DFT results

[optB86b-vdW] Fe2NiGa (P4/mmm) (remark: doubtful: it includes the strain energy of another functional's geometry): energy of formation = -0.17 eV/atom
[r²SCAN] trigonal Pt₂In₃ intermetallic (P-3m1), Pd_In (6-fold site), 1 in 18 (remark: doubtful: it includes the strain energy of another functional's geometry): substitution energy = 0.64 eV
[SevenNet-0 (machine-learned potential)] orthorhombic zirconium niobium cobalt germanide (ZrNb₂Co₄Ge₄) (Immm): shear modulus (Hill average) = 43.09 GPa, Young's modulus (Hill average) = 119.0 GPa, highest zone-centre vibration of the computed cell = 256.6 cm⁻¹, energy of mixing from Nb3Co4Ge4 and Zr3Co4Ge4 in the Immm structure = -21.61 meV/atom, Poisson's ratio (Hill average) = 0.380, longitudinal speed of sound in a polycrystal = 5.163 km/s
[vdW-DF-C09] triclinic CaGe₂O₅, Ba_Ca, 1 in 4 (remark: doubtful: it includes the strain energy of another functional's geometry): substitution energy = 0.95 eV
[HSE] tetragonal La₄Cu₄O₄SSe₃ (P4mm), neutral V_Se (site 2 of 2), 32-atom cell: computed widest gap near the Fermi level = 1.996 eV, computed gap between filled and empty levels = 1.996 eV
[BEEF-vdW] AcHO2 (P21/m): computed smallest direct gap = 3.525 eV
[LAK] orthorhombic FeCoAl₁₂ intermetallic (Amm2): density of states within about 0.4 eV of the Fermi level = 0.344 states/eV per atom
[GGA-PBEsol] orthorhombic Ta₅Ru₆Ni intermetallic (Immm): lowest optical phonon at the zone centre (negative if imaginary) = 57.18 cm⁻¹
[PBE0-1/3] GaAl7Sb8 (P3m1), In substituting for Al (site 3 of 7), 1 in 21: computed widest gap near the Fermi level = 2.357 eV, computed gap between filled and empty levels = 2.357 eV
[HSE] CoCuSnBi (P3m1), (11-20) surface, 8.1 Å film: density of states within about 0.2 eV of the Fermi level = 0.533 states/eV per atom
[HSE] L12 Pt3Ag (Pm-3m), Mg substituting for Pt, 1 in 24: density of states within about 0.4 eV of the Fermi level = 0.566 states/eV per atom
[SevenNet-l3i5 (machine-learned potential)] triclinic Cs₃Li₃Fe₃AsS₅ (P-1), close pair: interaction energy of the pair (negative for attraction) = 0.043 eV
[HSE] monoclinic Cd₈S₃Se₃Te₂ (Pm), neutral Hᵢ, 32-atom cell, from the pure elements (remark: doubtful: it includes the strain energy of another functional's geometry): defect formation energy = 1.94 eV
[r2SCAN+D3(BJ)] Rb2Na2ThO4 (C2/m), neutral O vacancy (3-fold site), 27-atom cell, from the pure elements: defect formation energy = 6.06 eV
[r²SCAN] lithium niobite (LiNbO₂), As_O, 1 in 16 (remark: doubtful): mean distance from the doped site to its 6 nearest neighbours = 2.483 Å
[r²SCAN] Ir2CoZn, (100) film, about 9 Å thick, with Ni for the outermost Co (remark: doubtful): net moment = 0.21 μB/atom